Computed values

According to r²SCAN, Mo4 Ta1 Ti1 [Cmmm] has a reflectivity (450 nm) of 60 %, a reflectivity (550 nm) of 57 %, a reflectivity (633 nm) of 58 % and a reflectivity (650 nm) of 59 %. According to r²SCAN, Au3 Pd4 Pt1 [I4/mmm] has a reflectivity (450 nm) of 58 %, a reflectivity (550 nm) of 63 %, a reflectivity (633 nm) of 66 % and a reflectivity (650 nm) of 67 %. At the r²SCAN level, Ti2NbAu [P4/mmm] shows a reflectivity (450 nm) of 54 %, a reflectivity (550 nm) of 63 %, a reflectivity (633 nm) of 69 % and a reflectivity (650 nm) of 69 %. According to r²SCAN, Ni1 Sn3 Sr2 [Fmmm] has a reflectivity (450 nm) of 43 %, a reflectivity (550 nm) of 43 %, a reflectivity (633 nm) of 43 % and a reflectivity (650 nm) of 43 %. According to r²SCAN, In3 La2 Sc1 [P4/mmm] has a reflectivity (450 nm) of 54 %, a reflectivity (550 nm) of 58 %, a reflectivity (633 nm) of 58 % and a reflectivity (650 nm) of 59 %. At the r2SCAN+rVV10 level, Ag3 Cl2 Te2 [C2/m] shows a reflectivity (450 nm) of 23 %, a reflectivity (550 nm) of 18 %, a reflectivity (633 nm) of 20 % and a reflectivity (650 nm) of 20 %. At the r²SCAN level, Ge3 La2 Mg1 Zn4 [P4̄m2] shows a reflectivity (450 nm) of 54 %, a reflectivity (550 nm) of 55 %, a reflectivity (633 nm) of 51 % and a reflectivity (650 nm) of 51 %. According to r²SCAN, Al5 La3 [Cmcm] has a reflectivity (450 nm) of 52 %, a reflectivity (550 nm) of 54 %, a reflectivity (633 nm) of 53 % and a reflectivity (650 nm) of 53 %. At the r2SCAN+rVV10 level, Y4GeSb2Te [P2/m] shows a reflectivity (450 nm) of 34 %, a reflectivity (550 nm) of 38 %, a reflectivity (633 nm) of 40 % and a reflectivity (650 nm) of 40 %. At the r²SCAN level, Cu2AuInS4 [I-42m] shows a reflectivity (450 nm) of 18 %, a reflectivity (550 nm) of 8 %, a reflectivity (633 nm) of 3 % and a reflectivity (650 nm) of 8 %. At the r²SCAN level, Au4 Mg5 Pd1 [P4/mmm] shows a reflectivity (450 nm) of 80 %, a reflectivity (550 nm) of 85 %, a reflectivity (633 nm) of 86 % and a reflectivity (650 nm) of 86 %. At the r²SCAN level, La3 Ni7 Si4 [C2/m] shows a reflectivity (450 nm) of 47 %, a reflectivity (550 nm) of 52 %, a reflectivity (633 nm) of 57 % and a reflectivity (650 nm) of 58 %.